Compound	Case	Method	Remark	log10 of the reaction probability per impingement at T = 250 °C
bare TiN(100)	reaction Ru(EtCp)2 → C14H17Ru* + H* (by C-H scission, on the surface's metal atoms; Ru(EtCp)2 = bis(ethylcyclopentadienyl)ruthenium) at a full inhibitor layer of diethyl sulfide (bound by Et2S → C2H5S* + C2H5*; 2.2 per nm²), less one molecule per cell,, 1.78 nm² cell, gas at 10 Pa	transition-state theory on r²SCAN+rVV10	not checked against measurements; no saddle was found; the inhibitors move aside, over an unknown barrier; the products lie above the transition state; with estimated vibrations	-4.3
amorphous HfO2 with 6.7 OH per nm²	reaction [C6H6N]* + Hf(OiPr)4 → OiPr* + [C6H6N]Hf(OiPr)3 (Hf(OiPr)4 = tetraisopropoxohafnium) at a full inhibitor layer of aniline (bound by aniline + OH* → C6H6N* + H2O; 4.2 per nm²), less one molecule per cell,, 1.19 nm² cell, gas at 10 Pa	transition-state theory on r²SCAN+rVV10	not checked against measurements; from a constrained structure, not a true saddle; one patch of a glass that a learned potential made; with estimated vibrations	-6.6
bare tungsten(110)	reaction Mo(C6H6)2 → C12H11Mo* + H* (by C-H scission) at a full inhibitor layer of butanethiol (bound by BuSH → C4H9S* + ½ H2; 6.1 per nm²), less one molecule per cell,, 1.48 nm² cell, gas at 10 Pa	transition-state theory on r²SCAN+rVV10	not checked against measurements; a structure isn't fully relaxed; from a constrained structure, not a true saddle; the inhibitors move aside, over an unknown barrier; the reference layer relaxed to a lower form; the top may be a constrained point on the way into the layer; with estimated vibrations	-13.9